| Crystal | Space group | Case | Functional | Result |
|---|---|---|---|---|
| orthorhombic Ag2AuSn2 | Pmma | with the lattice vectors of AuCo2Sn2 | TM | density of states within about 0.2 eV of the Fermi energy 0.323 states/eV per atom |
| trigonal AlCo2Pb2 | P-3m1 | - | PBEsol | compression modulus 61 GPa |